Computed values

DFT (r2SCAN) gives CsKIn2F6 [R3] (+0.8% biaxial strain in the (10-10) plane) (remark: doubtful) a hole mass (harmonic mean over directions) of 1.846 m_e.
r2SCAN+D3(BJ) predicts that C12H8AgN5O3 [#5] (remark: doubtful) has a hole mass (harmonic mean over directions) of 4.004 m_e.
DFT (LDA) predicts that CdGe2O2Cl2 [#12] has a hole mass (harmonic mean over directions) of 1.715 m_e.
DFT (r2SCAN) predicts that lithium aluminum diselenide [#122] (under uniaxial strain of -2.4% in the [100] direction, other dimensions fixed) has a hole mass (harmonic mean over directions) of 0.600 m_e, an energy relative to the unstrained cell of 2.523 meV/atom and a uniaxial stress, positive in tension of -1.452 GPa.
r2SCAN+D3(BJ) predicts that BiSc5Se6Te3 [P3m1] has a hole mass (harmonic mean over directions) of 0.377 m_e.
DFT-PBEsol predicts that K3SiCl7 [#127] (remark: doubtful) has a hole mass (harmonic mean over directions) of 1.500 m_e.
r2SCAN+D3(BJ) predicts that Pd4Te3SeBr8 [#8] has a hole mass (harmonic mean over directions) of 0.821 m_e.
r2SCAN+D3(BJ) predicts that AuS2I [#20] (remark: doubtful) has a hole mass (harmonic mean over directions) of 0.716 m_e.